r2SCAN+U predicts that CoBaF4 (space group #36) has a maximum on-site magnetic moment of 2.61 μB, a J_s of 0.00 T and an energy gain of the FM state over the most stable alternative spin configuration of -21 meV per magnetic atom. Experimentally, CoBaF4 (Cmc21) has an ordered moment of 3.4 μB (for Co, 4.7 K).